Task: estimate the DD-r2SCANH result for Ca6W2N6O in #148 (external pressure of 3 GPa).
Answer: theoretical smallest direct gap 2.814 eV and median energy of the optical transitions 6.816 eV

Q: What does DD-PBE0 give for GaSH in #1?
A: The theoretical smallest direct gap is 3.922 eV.

Q: What does HSE06+D3 give for BClBrI in #11 (biaxially strained by -1% in the (010) plane)?
A: The theoretical smallest direct gap is 4.692 eV.

Q: What does HSE06+D3(BJ) give for C11H15CuCl2N2O2 in P1 (at 2 GPa)?
A: The theoretical smallest direct gap is 1.529 eV and the hole mass (harmonic mean over directions) is 3.339 m_e.

Q: What does DD-RSH-CAM give for C5H5F3GaN in #14?
A: The theoretical smallest direct gap is 6.474 eV.

Q: What does HSE06 give for an atomically thin sheet of CdPb5O6?
A: The theoretical smallest direct gap is 3.186 eV.

Q: What does WC give for BaSrPCl in #160?
A: The theoretical smallest direct gap is 1.336 eV.

Q: What does evGW0@r2SCAN give for MgCN2 in R-3m (-3% uniaxial strain along [0001])?
A: The theoretical smallest direct gap is 6.782 eV.